DFT results

Ni2P2Zr in P-3m1 by PBEsol -> heat of formation -1.0 eV/atom
CdLi2SeSiTe3 in Cm by r²SCAN+rVV10+SOC -> heat of formation -0.7 eV/atom
LaInF4 in C2/c by PBEsol -> heat of formation -3.2 eV/atom
monoclinic C5V6 in C2/m by r²SCAN+SOC -> heat of formation -0.7 eV/atom
Cd2Pd6V3Zn in Cmmm by PBEsol -> heat of formation -0.3 eV/atom
BiGaGe3Te6 in R3m by r²SCAN+rVV10 -> heat of formation -0.1 eV/atom
AsGePZn in Cc by PET-OMAD-S+D3(BJ) (machine-learned potential) -> heat of formation -0.1 eV/atom
Cu3FrS2 in P-3m1 by PET-MAD-S 1.6 (machine-learned potential) (remark: doubtful: it relaxed to a cell whose proportions differ from the given one's by over 8%) -> heat of formation -0.6 eV/atom
F4NbRb2 in Fmmm by r²SCAN -> heat of formation -2.5 eV/atom
SbScSe3 in P21/m by r²SCAN -> heat of formation -1.1 eV/atom
Bi2Ga2InP in I-4m2 by r²SCAN+D3(BJ) (remark: doubtful: it includes the strain energy of another functional's geometry) -> heat of formation 0.0 eV/atom
NaAlP2Se3S3 in P1 by rVV10 -> heat of formation -0.6 eV/atom
AsAuO4 in C2/c by r²SCAN -> heat of formation -0.8 eV/atom
TiSi3C4 in Pmm2 by PET-MAD-S 1.6 (machine-learned potential) -> heat of formation -0.3 eV/atom
LuN6Sc5 in P-3m1 by optB88-vdW (remark: doubtful: it includes the strain energy of another functional's geometry) -> heat of formation -2.2 eV/atom
hexagonal yttrium oxysulphide in P-3m1 by vdW-DF-cx -> heat of formation -3.5 eV/atom
Br2OTe in Pca21 by r²SCAN+D3(BJ) (remark: doubtful: it relaxed to a cell whose proportions differ from the given one's by over 8%) -> heat of formation -0.7 eV/atom
CuS3ScSn in Cmc21 by SevenNet-0+D3(BJ) (machine-learned potential) -> heat of formation -1.1 eV/atom
Mg2CdZnS4 in Amm2 by r²SCAN -> heat of formation -1.3 eV/atom
CuSiY in P-62m by PBEsol -> heat of formation -0.7 eV/atom
Be2S5Te2Zn5 in R3m by PBEsol -> heat of formation -0.6 eV/atom
CrF6Pb in R-3 by MS-B86bl (remark: doubtful: it includes the strain energy of another functional's geometry) -> heat of formation -2.3 eV/atom
ordered Mg0.5Cd0.5S in P4/mmm by LAK -> heat of formation -1.2 eV/atom
AgMoPt2 in P4/mmm by TPSS (remark: doubtful: it includes the strain energy of another functional's geometry) -> heat of formation -0.2 eV/atom